Compound	Symmetry	Case	Theory	Remark	Result
a-InGaZnO₄ at a low density of 4.75 g/cm³	-	O atom (neighbours In at 2.09 Å (which has 5 O), In at 2.12 Å (5 O), In at 2.15 Å (4 O); 2.46 Å from the defect) at an O vacancy (charge 0; the missing O was bonded to 3 In; nearest metals In at 1.7 Å, In at 1.9 Å, In at 2.0 Å, Zn at 3.1 Å and Zn at 3.4 Å)	LAK ΔSCF on r2SCAN geometries	not checked against measurements; a learned potential made the glass	oxygen 1s core-level binding energy minus its mean value in the film without defects -0.83 eV
gas-phase reaction GeCl3(NHEt) → GeHCl3 + HN=CHMe	-	-	r2SCAN-D4//PBE0-D3(BJ)	not checked against measurements	ΔH‡_298K for a single step 260.9 kJ mol⁻¹
polar o-HfO₂ with 12.5% of the cations replaced by Ti	-	(001) film at 0% biaxial strain, one quasi-random Hf28Ti4O64 cell	DFT (LDA)	not checked against measurements	a-axis lattice parameter 5.156 angstrom; unit-cell edge b 4.937 angstrom; lattice constant c 4.968 angstrom
the gas-phase ligand exchange Si(OCH3)4 + AlH3 → SiH(OCH3)3 + AlH2(CH3O)	-	-	ωB97M-V//ωB97X-D3(BJ)	not checked against measurements; the saddle lies below the separated products	enthalpy barrier at 298 K with respect to the free reactants on the singlet potential energy surface -29.0 kJ mol⁻¹
bare (100) face of Si with tilted dimers in p(2×2) periodicity	-	one impact of a neutral 25 eV H atom, incident along the normal, aimed at a point 0.1 Å from the highest Si atom, on a line that passes 0.10 Å from Si at the top and 1.82 Å from Si 1.4 Å below the top, slab at 0 K, at the moment of the greatest force on the projectile	PBEsol on r2SCAN geometries	not checked against measurements; the pseudopotentials make the closest collision's repulsion too low; one trajectory, not a mean	PE vs. resting slab + distant projectile 23.79 eV
[CdCl₂(OH)(H₂O)₂]⁻ in aqueous solution	-	trigonal bipyramidal, singlet	B3LYP-D4/C-PCM with no outer waters	-	length of the Cd–Cl bond 2.510 angstrom; d(Cd–OH) 2.155 angstrom; d_min(Cd–OH2) 2.532 angstrom; longest Cd–O(aqua) distance 2.553 angstrom
Si₂N₂O in the amorphous state	-	reaction Si-N + HBr → Si-Br + H-N of one molecule with one Si-N bond, at one 1.72 Å bond picked for a low transition state, with the attacked Si bonded to 1 O and 3 N, and the leaving N to 3 Si at angles of 87° and 122° to the bond	PBE0-D3(BJ) on r2SCAN+rVV10 geometries	a learned potential made the glass; the highest of 2 saddles; the attacked bond doesn't fully break	theoretical transition-state band gap at Γ 4.94 eV
gas-phase reaction Mo(CO)5 + SiH3OH → MoH(OSiH3)(CO)5	-	second reactant: a molecular model of a lone silanol, in its smallest model; surface modeled: silica	transition-state theory with Eckart tunneling on PBE0-D3(BJ)//ωB97X-D3(BJ)	not checked against measurements	log₁₀ of the second-order rate constant (cm³ molecule⁻¹ s⁻¹) in the infinite-pressure limit at 100 °C -26.4; log₁₀ of the second-order rate constant (cm³ molecule⁻¹ s⁻¹) in the infinite-pressure limit at 200 °C -23.9; log₁₀ of the second-order rate constant (cm³ molecule⁻¹ s⁻¹) in the infinite-pressure limit at 300 °C -22.2; log₁₀ of the second-order rate constant (cm³ molecule⁻¹ s⁻¹) in the infinite-pressure limit at 400 °C -21.0
near-interface O vacancy in Al₂O₃/Al₀.₂₅Ga₀.₇₅N(0001)	-	1.1 Å into the amorphous Al2O3 from interface 1, the Ga face, (0001), of Al0.25Ga0.75N against Al2O3, at a site bonded to 2 Al + 1 Ga	DFT-HSE06	one site in one model; this method missed its lab check	isotropic HFCC (69Ga) of the atom with the largest spin population, charge state +1 2028.8 MHz
reaction C₄H₂(g) + e⁻ → CHCCC⁻(g) + H(g)	-	parent molecule: butadiyne	CCSD(T)//ωB97X-D3(BJ)	not checked against measurements	thermodynamic threshold energy at 0 K 2.10 eV
gas-phase dissociation SiHEt3 → SiEt3 + H	-	-	CCSD(T)//ωB97X-D3(BJ)	not checked against measurements	BDE at 0 K 4.00 eV
cobalt metal	P6₃/mmc	F interstitial at the 1/3⟨11-20⟩(0001) edge dislocation, Burgers vector 1/3⟨11-20⟩, line along ⟨1-100⟩, glide plane (0001), one defect per 8.7 Å of line	RPBE	-	d_NN(F) in the bulk 1.93 angstrom; net charge on the fluorine atom from Löwdin population analysis, in the bulk -0.57 e; Hirshfeld magnetic moment of F in the bulk 0.11 Bohr magnetons
bond scission of adsorbed RuHOF₃ that gives RuOF₃* and H* on ruthenium (0001)	-	-	harmonic transition-state theory on optB88-vdW//rev-vdW-DF2	the same calculation in rev-vdW-DF2 missed its lab check on barriers; further bonds break past the saddle	log10 k_f(200 °C) in s⁻¹ 9.2; log10 k_f(300 °C) in s⁻¹ 10.0; log10 k_f(400 °C) in s⁻¹ 10.5; log10 of the reverse rate coefficient in s⁻¹ per surface site at 300 °C, for unit coverages of the reacting species 6.0
amorphous Si3N4 with 4.3 NH2 and 4.3 NH per nm²	-	reaction [C5H7O2]* + HfCp(OMe)3 → OMe* + [C5H7O2]Hf(C5H5)(OMe)2 (HfCp(OMe)3 = (cyclopentadienyl)trimethoxohafnium) at a full inhibitor layer of acetylacetone (enol) (bound by Hacac + NH2* → C5H7O2* + NH3; 3.4 per nm²), less one molecule per cell,, 1.16 nm² cell	HSE06-D3(BJ)//r2SCAN+rVV10	not checked against measurements; an unconfirmed saddle; its edge-sharing tetrahedra may be unusually reactive; one patch of a glass that a learned potential made; the slab has a lower form	energy of the transition state with respect to the separated reactants 2.12 eV; activation energy E_a referenced to the adsorbed state 2.83 eV
4H-carborundum	-	O_C-Oᵢ, in its lowest form at each charge	DD-r2SCAN	not checked against measurements	relaxation volume in charge state 0 9.8 Å3; dE_f/dε for biaxial strain in the (001) plane, tension positive, q = 0 -262 meV/%; minimum ∂E_form/∂ε over orientations, uniaxial tension along [100] with lateral relaxation, charge state 0 -150 meV/%; maximum ∂E_form/∂ε over orientations, uniaxial tension along [100] with lateral relaxation, charge state 0 -13 meV/%
intermediate in the aqueous cleavage of the Si-Cl bond of SiCl(OH)2-Cl by F⁻	-	3 further explicit waters, etchant at 1 mol/L, associative path; at this point: adduct	ωB97M-V/SMD//B3LYP-D4	-	Si-Cl Wiberg bond order (bond to the leaving group) 0.53; IAO-derived charge of the silicon center 1.71 e; q_IAO(leaving Cl) -0.59 e; Wiberg bond index of the newly formed Si–F bond 0.59
gaseous Sn(NEtMe)⁺	-	singlet, cation of: (ethylmethylamido)tin	ωB97X-D3(BJ)	-	Sn–N distance 1.960 angstrom
trimolybdenum silicide	Pm-3n	Oᵢ center, under 1 bar each of H2O and H2, if no compound forms	DFT-r2SCAN	not checked against measurements	log10 of the oxygen solubility (atoms per host atom) at 100 °C -41.1; log10 of the oxygen solubility (atoms per host atom) at 400 °C -23.6; log10 of the oxygen solubility (atoms per host atom) at 800 °C -15.3
gaseous AsFCl	-	name: chlorofluoroarsenic	ωB97M-V//ωB97X-D3(BJ)	-	As 4p character of the added electron's orbital in the geometry-optimised anion 87 %; Cl 3p character of the added electron's orbital in the geometry-optimised anion 6 %; F 2p character of the added electron's orbital in the geometry-optimised anion 5 %; √⟨r²⟩ of the excess-electron orbital at the anion's equilibrium structure 1.8 angstrom
the gas-phase dissociative electron attachment e⁻ + ZnMe(SiCl3) → Zn(SiCl3)⁻ + CH3	-	-	PBE0-D3(BJ)//ωB97X-D3(BJ)	not checked against measurements	thermodynamic threshold energy at 0 K 0.60 eV
wurtzite ZnO	P63mc	vacancy of Zn, net spin 1 μB at charge -1 and 0 μB at charge -2	HISS	such values missed their lab check	relaxation energy in charge state -1, from the equilibrium geometry of charge state -2 0.91 eV; mean number of phonons emitted (Huang–Rhys factor) on relaxing in charge state -1 from the charge -2 geometry 28; ħω_eff, charge state q = -1, along the -1/-2 configuration coordinate 28 meV; relaxation energy in charge state -2, from the equilibrium geometry of charge state -1 1.08 eV; mean number of phonons emitted (Huang–Rhys factor) on relaxing in charge state -2 from the charge -1 geometry 28; ħω_eff, charge state q = -2, along the -1/-2 configuration coordinate 35 meV
In-Ga-Zn oxide (amorphous, 3:1:1 metal atomic ratio)	-	O vacancy (charge +1; the missing O was bonded to 2 In, 1 Ga and 1 Zn; nearest metals Ga at 1.9 Å, In at 2.4 Å, In at 2.5 Å, Zn at 2.5 Å and In at 3.6 Å)	HSE06 on r2SCAN geometries	not checked against measurements; a learned potential made the glass; it may ionize in a larger cell; this form is never the stable one in HSE06	square root of the second central moment of the full EPR spectrum due to In, Ga and H hyperfine interactions 83.7 mT; overall ESR hyperfine broadening from In, Ga and H nuclei (standard deviation σ, single dominant nucleus excluded) 55.7 mT; normalized participation ratio of the spin density (~170-atom cell) 0.060
V_O in a-In-Ga-Zn-O (In:Ga:Zn = 1:3:2)	-	168-atom sample no. 6	HSE06 + transition-state theory with r2SCAN prefactors	a learned potential made the glass; not checked against measurements	log₁₀ D_q (cm² s⁻¹), q = +2, at 100 °C -26.0; log₁₀ D_q (cm² s⁻¹), q = +2, at 200 °C -21.2; log₁₀ D_q (cm² s⁻¹), q = +2, at 300 °C -18.0; log₁₀ D_q (cm² s⁻¹), q = +2, at 400 °C -15.8
monoclinic Hf₀.₅Zr₀.₅O₂ (P21/c) alloyed with Ti at 18.8% of the metal sites	-	stress-free, one quasi-random Hf13Zr13Ti6O64 cell	DFT-PBEsol	not checked against measurements	one third of the trace of the optical dielectric tensor 5.50
gas-phase ion-pair formation e⁻ + SiH2=NH → SiHNH⁺ (rearranged) + H⁻ + e⁻	-	parent molecule: silanimine	PBE0-D3(BJ)//ωB97X-D3(BJ)	not checked against measurements	thermodynamic threshold energy at 0 K 8.78 eV
the gas-phase reaction Ir(allyl)(cod) + H2 → IrH(cod) + propene	-	cod: 1,5-cyclooctadiene	CCSD(T)//PBE0-D3(BJ)	not checked against measurements	ΔH_rxn at 298 K 120.8 kJ mol⁻¹
F out-diffusion at Si-terminated CoSi₂(111)	-	the most weakly bound atom of an adsorbed layer of 10.1 F atoms/nm² (5 per cell), with the others left on the surface, from its most stable site 2.58 to 5.16 Å deep to that up to 2.58 Å deep	r2SCAN+rVV10 on rescaled rev-vdW-DF2 geometries	not checked against measurements; the thin clean slab is slightly more stable with its upper planes slid	overall barrier height excluding zero-point energy 0.61 eV
B3-type AlN with Er at 41.7% cation-site occupancy	-	stress-free, one quasi-random Al28Er20N48 cell	r2SCAN+rVV10	-	unit-cell volume per cation site 25.97 Å3
wurtzite gallium mononitride	-	Ge_Ga-Hᵢ, charge 0, Cs symmetry, local vibrational mode: the 2nd highest of 3	DFT-r2SCAN	-	harmonic wavenumber ν̃ 1389 1/cm; harmonic wavenumber with deuterium substituted for the hydrogen atom of the defect 1012 1/cm
gaseous RuS2⁺	-	doublet, rearranged, cation of: ruthenium disulfide	ωB97X-D3(BJ)	-	shortest Ru–S distance 2.254 angstrom; S–Ru–S angle 50 °
perovskite SrHfO3 with 1 Mg for Hf and 2 Nb for Hf in 8 formula units	-	lowest arrangement found, stress-free, space group P-1, pseudocubic axes a ≤ b ≤ c	DFT (LDA)	the same calculation in r2SCAN+rVV10 missed its lab check	soft-mode frequency (E ∥ a) 81 1/cm; soft phonon frequency for polarization along b 185 1/cm; soft-mode frequency along the c axis 161 1/cm; fraction of the a-axis ionic permittivity due to the soft mode 0.12; b-axis soft-mode contribution normalized to the b-axis ionic dielectric constant 0.16; c-axis soft-mode contribution normalized to the c-axis ionic dielectric constant 0.23
amorphous In-Ga-Zn oxide (In:Ga:Zn = 4:1:1)	-	O atom (bonded to 3 In and 1 Zn; 2.53 Å from the defect) at an O vacancy (charge +2; the missing O was bonded to 3 In and 1 Zn; nearest metals Zn at 2.1 Å, In at 2.4 Å, In at 2.7 Å, In at 2.8 Å and Ga at 3.2 Å)	HSE06 on r2SCAN geometries	such values missed their lab check; a learned potential made the glass; includes a lasting rearrangement of the glass	¹⁷O NMR quadrupolar coupling parameter C_Q 1.38 MHz